Calculated properties

Pt₉Pd₂Sb (P4/mmm), neutral Pd_Pt (site 4 of 4), 24-site supercell
functional: PBEsol
density of states within about 0.4 eV of the Fermi level: 1.184 states/eV per atom

YAuAgIn, (110) film, about 10 Å thick, with Cd for the outermost Ag
functional: PBEsol
density of states within about 0.2 eV of the Fermi level: 0.540 states/eV per atom

ordered LiBa₀.₅Ca₀.₅P(112̄0) surface (P3̄m1), film thickness 4.4 Å
functional: r²SCAN
ionization energy: 3.06 eV

CdPtRh₂O₆ (Cmmm), neutral Pt_Rh, 30-atom host supercell, chemical potentials taken from the elemental phases
functional: optB88-vdW
remark: doubtful: it includes the strain energy of another functional's geometry
defect formation energy: 0.60 eV

Sc4RhPdGa2 (R-3m), W substituting for Sc (next to 4 Ga, 3 Pd and 1 Rh), 1 in 16
functional: PBEsol
substitution energy: 2.36 eV

AgBSe₂, film, in (110) orientation,, roughly 8 angstroms thick, using the ordered phase's crystallographic axes
functional: TM
electron affinity: 3.74 eV

BaSrPdAg (F-43m), neutral Ba vacancy, 32-atom cell, from the pure elements
functional: r²SCAN+SOC
defect formation energy: 1.88 eV

CsGaH₄ (Pnma), Sn_Ga, dopant: Sn, 12.5%
functional: r²SCAN+D3(BJ)
net spin moment of the cell: 1 μB
largest spin moment on one atom: 0.179 μB

rhombohedral BiI₃
functional: HSE06+D3(BJ)
energy of formation: -0.84 eV/atom
experimental value: formation enthalpy -0.3905 eV/atom (298 K)

Sc₆ZnTe₂ (P6̄2m)
functional: BEEF-vdW
remark: doubtful: it includes the strain energy of another functional's geometry
energy of formation: -0.59 eV/atom

TlInTe (Cmc2₁)
functional: PBEsol
density of states within about 0.4 eV of the Fermi level: 0.260 states/eV per atom
energy of mixing from In2Te and Tl2Te in the P63/mmc structure: 3.147 meV/atom

ordered Sc₀.₃₇₅In₀.₂₅Al₀.₃₇₅N (R3m), Cd_In (site 2 of 2), dopant: Cd, 25%
functional: optB86b-vdW
computed gap between filled and empty levels: 0.000 eV

K₃LaF₆ (C2/m)
functional: HSE06
volume: 21.0 Å³/atom

HfAuAl(112̄0) surface (P6₃/mmc), film thickness 8.9 Å
functional: SCAN+rVV10
work function: 4.74 eV

MnCo2Sn (Fm-3m), Nb substituting for Sn, 1 in 8
functional: BEEF-vdW
remark: doubtful: it includes the strain energy of another functional's geometry
substitution energy: -0.26 eV

Sr₃Ga₃Ge₂NbO₁₄ (P321), Al_Ga, 1 out of 6
functional: HSE06
computed widest gap near the Fermi level: 5.246 eV
computed gap between filled and empty levels: 5.246 eV

Ag₉Cu(1 0 0) surface (C2/m), film thickness 9.9 Å
functional: HSE06
density of states within about 0.2 eV of the Fermi level: 0.224 states/eV per atom

Zr₂CoGa₃, film, in (101̄0) orientation,, ca. 9 Å thick, in the ordered crystal's own setting, outermost Ga sites occupied by Al
functional: PBEsol
computed band gap: 0.00 eV

CaPdIn (P31m), Pt_Pd (next to 3 Ca and 6 In), 1 out of 9
functional: LDA
remark: doubtful: it includes the strain energy of another functional's geometry
substitution energy: -0.31 eV

Nb₃Se₅ (P1), S_Se (site 4 of 10), 1 out of 30
functional: HSE06
remark: doubtful: it includes the strain energy of another functional's geometry
substitution energy: -0.27 eV

Pt₃Se₄ (I4₁/amd)
functional: r²SCAN
density of states within about 0.4 eV of the Fermi level: 0.312 states/eV per atom

Zr₂FeSi₂ (C2/m)
functional: PBEsol
energy of formation: -0.93 eV/atom

Hf₅CuZn₄ (P4/mmm)
functional: r²SCAN
lattice constant a: 3.266 Å
lattice constant c: 16.37 Å
density: 11.58 g/cm³
mean distance to the nearest neighbour: 2.826 Å
shortest distance between two atoms: 2.799 Å

Ga2Al3P3Sb2 (Imm2), (010) surface, 10.1 Å film
functional: HSEsol
computed band gap: 0.82 eV

Co₂AgCu (R3m)
functional: EAM (force field)
volume: 13.1 Å³/atom

YPt₂Pd (P4/mmm)
functional: v2-sregTM
density of states within about 0.4 eV of the Fermi level: 0.668 states/eV per atom

NbTi₅C₆(0 1 0) surface (C2/m), film thickness 13.8 Å
functional: PBEsol
surface energy: 3.86 J/m2

Sc₃SiTe₂(0 1 0) surface (C2/m), film thickness 12.0 Å
functional: r²SCAN
work function: 3.71 eV

CaNi₃Si₂ (P6/mmm), Ge_Si, 1 out of 12
functional: BEEF-vdW
remark: doubtful: it includes the strain energy of another functional's geometry
substitution energy: 0.46 eV

VWSn (I4/mmm)
functional: HISS
density of states within about 0.2 eV of the Fermi level: 0.571 states/eV per atom

CsLiSeO₄ (F4̄3m)
functional: r²SCAN
computed widest gap near the Fermi level: 4.933 eV
computed gap between filled and empty levels: 4.933 eV

SnPt₂SSe₅ (P3m1), neutral V_S, 36-atom host supercell, chemical potentials taken from the elemental phases
functional: r²SCAN+rVV10
defect formation energy: 2.19 eV